Computed values

We ran r2SCAN on Cs2Se2O7 [P1] and found that its magnetic moment per atom is 0.0 Bohr magnetons per atom.